Calculated properties

According to DD-PBE0 on HSE06 geometries, a Co-for-Zr substitution in monoclinic ZrO₂ (charge +1, spin 2, about C1 symmetry, nucleus: Zr with 7 O at 2.04 to 2.28 Å, 3.15 Å from the atom with the most spin) (remark: not checked against measurements; a lower, rearranged state exists; the ground state is unsure) has a quadrupolar coupling constant of ⁹¹Zr of -27.0 MHz.
At the HSE level, the Mg-W pair (Mg_Hf–W_Hf) in HfZrO₄ (space group Pc) (polar orthorhombic phase, Hf and Zr in alternate (001) planes, charge -1, spin 1/2, about C1 symmetry, nucleus: Zr with 7 O at 2.02 to 2.26 Å, 3.44 Å from the atom with the most spin) (remark: not checked against measurements; the sign means little, as η is near 1) shows a quadrupolar coupling constant of ⁹¹Zr of -21.6 MHz and an electric field gradient asymmetry parameter of 0.96.